compound, system, functional, remark, average Mg–ligand bond length [angstrom], shortest nearest-neighbour bond length at Mg sites [angstrom], effective coordination number (ECN) of magnesium, maximum atomic displacement of Mg relative to its ideal position [angstrom], maximum atomic displacement of O relative to its ideal position [angstrom]
"(Mg, W) co-doped SrHfO3 perovskite (1 Mg and 1 W on Hf sites per 8 f.u.)", "lowest arrangement found, stress-free, space group P-1", r2SCAN+rVV10, not checked against measurements, 2.078, 2.041, 5.8, 0.00, 0.48